DFT results

According to r2SCAN on HSE06 geometries, Y replacing Hf in polar orthorhombic HfO<sub>2</sub> (Pca2<sub>1</sub>) (charge +1, spin 1, about C1 symmetry, nucleus: Hf with 7 O at 2.02 to 2.18 Å, 2.18 Å from the atom with the most spin) (remark: a lower, rearranged state exists; the defect's images may have set the spin's place; the electron may be partly the host's own; the isotropic part lacks core polarization) has an isotropic ¹⁷⁷Hf hyperfine coupling a of -13.7 MHz and an axial ¹⁷⁷Hf hyperfine coupling b (A∥ = a + 2b) of -0.32 MHz.